First-principles data

Experiment gives WO3 (P21/c) a formation enthalpy of -842.7 kJ/mol (monoclinic, 298 K).
Q: What does r2SCAN meta-GGA give for monoclinic tungsten(VI) oxide (P2$_{1}$/c, #14)?
A: The ΔE$_{f}$ is -2.31 eV per atom.

Task: estimate the DFT (PBEsol) result for SbBN$_{2}$ (P3m1, #156).
Answer: ΔE$_{f}$ 0.25 eV per atom

Task: estimate the PW91 result for the cadmium mercury selenide CdHg$_{4}$Se$_{5}$ (I$\bar{4}$m2, #119) (remark: doubtful: it includes the strain energy of another functional's geometry).
Answer: ΔE$_{f}$ -0.28 eV per atom

Q: What does PET-OMat-S (machine-learned potential) give for PtPdGeSi (P2$_{1}$/m, #11)?
A: The ΔE$_{f}$ is -0.53 eV per atom.

Task: estimate the PBE+U result for the sodium strontium vanadium oxide NaSrVO$_{4}$ (Pnma, #62).
Answer: ΔE$_{f}$ -2.75 eV per atom

Task: estimate the PBE+U result for Gd2Cu9Fe3Sb7 (P-6).
Answer: ΔE$_{f}$ -0.06 eV per atom

Q: What does DFT (PBE) give for In$_{2}$Al$_{5}$P$_{2}$As$_{5}$ (R3m, #160)?
A: The ΔE$_{f}$ is -0.42 eV per atom.

Q: What does DFT (PBE) give for the Ni-Ga-Zn compound NiGaZn$_{2}$ (P4/mmm, #123)?
A: The ΔE$_{f}$ is -0.09 eV per atom.